Computed values

the Ru/o-HfO<sub>2</sub>/Ru stack in short circuit ((111)-oriented Pca2_1 film, (0001)-oriented metal) (6 cation planes thick, hcp Ru strained to fit the film, abrupt single-domain model, polarization counted from cubic fluorite, with 1/2 H added for each outermost cation at its top interface, polarized toward the top interface) was studied in RPBE on r2SCAN+rVV10 geometries (remark: not checked against measurements), where its out-of-plane electric field in the film (negative if it opposes the polarization) equals 0.8 MV/cm. a shorted capacitor of polar (Pca21) Hf0.5Zr0.5O2 (001) between Re(0001) electrodes (8 cation planes thick, ordered alloy, hcp Re strained to fit the film, abrupt single-domain model, polarization counted from cubic fluorite) was studied in RPBE on r2SCAN+rVV10 geometries (remark: not checked against measurements; the electrode is strained by up to 5.5%), where its out-of-plane electric field in the film (negative if it opposes the polarization) equals 5.0 MV/cm. Within r2SCAN+rVV10, the W/o-Hf<sub>0.5</sub>Zr<sub>0.5</sub>O<sub>2</sub>/W stack in short circuit ((001)-oriented Pca2_1 film, (110)-oriented metal) (8 cation planes thick, ordered alloy, bcc W strained to fit the film, single domain, polarization counted from cubic fluorite, with Ge in place of all the outermost cations at its top interface, polarized away from the top interface) (remark: not checked against measurements; an interface reacted) is found to have an out-of-plane electric field in the film (negative if it opposes the polarization) of -3.8 MV/cm. a wurtzite Al<sub>0.67</sub>Sc<sub>0.33</sub>N(0001) film sandwiched between Ti-terminated TiN(111) electrodes under short-circuit conditions (8 cation planes thick, ordered alloy with zigzag chains of the rarer cation, rock-salt TiN strained to fit the film, single domain, with Y in place of all the outermost cations at its top interface, polarized away from the top interface) was studied in r2SCAN+rVV10 (remark: not checked against measurements; the electrode is strained by up to 5.6%; carriers spilled into the film in r2SCAN+rVV10, so barriers and fields reflect a pinned band edge, not the interface), where its out-of-plane electric field in the film (negative if it opposes the polarization) equals 15.1 MV/cm.